Computed values

[HSE06 defect energies in mass action] 4H-SiC crystal grown at 1750 °C (anion share 1) with Al incorporated at 10^18.5 cm⁻³: log₁₀(p/cm⁻³) = 17.41, log₁₀ of the concentration of compensating charges in cm⁻³ = 13.08, dopant supersaturation = -0.923 eV
[VASP (PBEsol with hybrid band edges)] 10^18.5 cm⁻³ Zn-doped CuGaSe2 from growth at 600 °C, Cu share 0.3 and anion share 0.8: log₁₀(p/cm⁻³) = 17.08, log₁₀ of the concentration of compensating charges in cm⁻³ = 20.22, dopant supersaturation = -0.577 eV
[VASP (PBEsol with hybrid band edges)] c-BN:Be ([Be] = 10^18.8 cm⁻³, growth temperature 1400 °C, anion share 1): log₁₀(p/cm⁻³) = 16.33, log₁₀ of the concentration of compensating charges in cm⁻³ = 16.13, dopant supersaturation = 0.674 eV
[VASP (PBEsol with hybrid band edges)] MoS2 with Nb impurities at 10^20.51 cm⁻³, grown at 1100 °C under conditions corresponding to 0.7 on a scale from anion-poor (0) to anion-rich (1): log₁₀(p/cm⁻³) = 20.51, acceptor ionization energy = 0.177 eV, dopant supersaturation = 0.0619 eV
[VASP (PBEsol)] BP, doped with 10^18.2 cm⁻³ Be, grown at 1100 °C with anion share 1: log₁₀(p/cm⁻³) = 18.00, log₁₀ of the concentration of compensating charges in cm⁻³ = 15.31, dopant supersaturation = -0.176 eV
[our DFT code (r²SCAN)] GaSb with Be impurities at 10^20.23 cm⁻³, grown at 700 °C under conditions corresponding to 0.82 on a scale from anion-poor (0) to anion-rich (1): log₁₀(p/cm⁻³) = 20.23, acceptor ionization energy = 0.00997 eV, log₁₀ of the concentration of compensating charges in cm⁻³ = 15.72, dopant supersaturation = -0.261 eV
[HSE (33% exact exchange) defect energies in mass action] SnSe with Na impurities at 10^19.45 cm⁻³, grown at 700 °C under conditions corresponding to 1 on a scale from anion-poor (0) to anion-rich (1): log₁₀(p/cm⁻³) = 19.90, log₁₀ of the concentration of compensating charges in cm⁻³ = 16.49, log₁₀(solubility/cm⁻³) = 20.07, dopant supersaturation = -0.174 eV
[our DFT code (r²SCAN)] boron-doped silicon with a dopant concentration of 10^18.5 cm⁻³, grown at 1200 °C under a hydrogen partial pressure of 10^0 bar: log₁₀(p/cm⁻³) = 18.50, acceptor ionization energy = 0.0274 eV, log₁₀(solubility/cm⁻³) = 20.15
[HSE (33% exact exchange) defect energies with PBEsol corrections in mass action] Be-doped (10^18.55 cm⁻³) InAs alloyed with 47% GaAs and grown at 750 °C with an anion share of 0.7: log₁₀(p/cm⁻³) = 18.55
[our DFT code (r²SCAN)] SnS with N impurities at 10^16 cm⁻³, grown at 500 °C under conditions corresponding to 0 on a scale from anion-poor (0) to anion-rich (1): log₁₀(p/cm⁻³) = 19.34, acceptor ionization energy = 0.00138 eV, log₁₀ of the concentration of compensating charges in cm⁻³ = 14.71, dopant supersaturation = 0.0584 eV
[VASP (PBEsol)] Cu2O with Ca impurities at 10^17.7 cm⁻³, grown at 625 °C under conditions corresponding to 1 on a scale from anion-poor (0) to anion-rich (1): log₁₀(p/cm⁻³) = 20.31
[our DFT code (r²SCAN)] 350 °C-annealed GaSb with an AlSb content of 40% and zinc doping of 10^18 cm⁻³ (growth conditions: 520 °C, anion share 0.5, 10^−3 bar hydrogen): log₁₀(p/cm⁻³) = 17.93, log₁₀(solubility/cm⁻³) = 20.45, dopant supersaturation = -0.845 eV
[VASP (PBEsol with hybrid band edges)] 475 °C-annealed GaP with a GaAs content of 25% and beryllium doping of 10^17.25 cm⁻³ (growth conditions: 600 °C, anion share 0.7, 10^−1 bar hydrogen): log₁₀(p/cm⁻³) = 17.22, log₁₀(solubility/cm⁻³) = 18.42, dopant supersaturation = -0.401 eV
[VASP (PBEsol with hybrid band edges)] SnO with Tl impurities at 10^17.5 cm⁻³, grown at 450 °C under conditions corresponding to 1 on a scale from anion-poor (0) to anion-rich (1): log₁₀(p/cm⁻³) = 17.48, acceptor ionization energy = 0.0606 eV, dopant supersaturation = -0.283 eV
[HSE (33% exact exchange) defect energies in mass action] Zn-doped (10^19 cm⁻³) GaAs alloyed with 6% AlAs and grown at 900 °C with an anion share of 0.66: log₁₀(p/cm⁻³) = 19.00, dopant supersaturation = -0.564 eV
[HSE06 defect energies in mass-action equilibrium] magnesium-doped CuScO2 with a dopant concentration of 10^20.07 cm⁻³, annealed at 775 °C after growth at 1100 °C, an anion share of 0.53, a copper share of 1 and a hydrogen partial pressure of 10^−2 bar (remark: hydrogen from H2 or its compound with the anion, whichever gives it the lower chemical potential): log₁₀(p/cm⁻³) = 19.18, log₁₀ of the concentration of compensating charges in cm⁻³ = 17.37, dopant supersaturation = -0.0326 eV
[VASP (PBEsol with hybrid band edges)] ZnTe with As impurities at 10^16.9 cm⁻³, grown at 600 °C under conditions corresponding to 0.5 on a scale from anion-poor (0) to anion-rich (1): log₁₀(p/cm⁻³) = 16.86, dopant supersaturation = -0.406 eV
[HSE (25% exact exchange, 33% in cubic BN) defect energies in mass action] BAs grown in a hydrogen ambient (10^−1 bar, 800 °C, anion share 0) with Be at a doping level of 10^19.36 cm⁻³ and given a post-growth anneal at 700 °C: log₁₀(p/cm⁻³) = 19.36, log₁₀(solubility/cm⁻³) = 18.79, dopant supersaturation = 0.246 eV
[VASP (PBEsol with hybrid band edges)] ZnTe with P impurities at 10^19.55 cm⁻³, grown at 1000 °C under conditions corresponding to 0.45 on a scale from anion-poor (0) to anion-rich (1): log₁₀(p/cm⁻³) = 19.54, log₁₀ of the concentration of compensating charges in cm⁻³ = 17.86, dopant supersaturation = 0.184 eV
[HSE (33% exact exchange) defect energies in mass action] GaAs with Be impurities at 10^16.91 cm⁻³, grown at 650 °C under conditions corresponding to 0.1 on a scale from anion-poor (0) to anion-rich (1): log₁₀(p/cm⁻³) = 16.89, log₁₀(solubility/cm⁻³) = 18.54, dopant supersaturation = -0.597 eV
[our DFT code (r²SCAN)] 775 °C-annealed WS2 with a WSe2 content of 25% and tantalum doping of 10^20.5 cm⁻³ (growth conditions: 1100 °C, anion share 0.6, 10^−3 bar hydrogen) (remark: hydrogen from H2 or its compound with the anion, whichever gives it the lower chemical potential): log₁₀(p/cm⁻³) = 20.50, dopant supersaturation = -0.275 eV
[VASP (PBEsol with hybrid band edges)] WSe2 grown in a hydrogen ambient (10^−0.5 bar, 675 °C, anion share 0.6) with Nb at a doping level of 10^19.7 cm⁻³ and given a post-growth anneal at 650 °C: log₁₀(p/cm⁻³) = 18.88, acceptor ionization energy = 0.139 eV, dopant supersaturation = -0.395 eV
[HSE (25% exact exchange in Si, 33% in Ge) defect energies with mass action] Si, doped with 10^19.45 cm⁻³ B, grown at 1200 °C: log₁₀(p/cm⁻³) = 19.45, dopant supersaturation = -0.109 eV
[VASP (PBEsol)] P-doped (10^17.62 cm⁻³) ZnTe alloyed with 11% ZnSe and grown at 1000 °C with an anion share of 0.31: log₁₀(p/cm⁻³) = 18.41, acceptor ionization energy = 0.0515 eV, log₁₀(solubility/cm⁻³) = 20.19, dopant supersaturation = -1.05 eV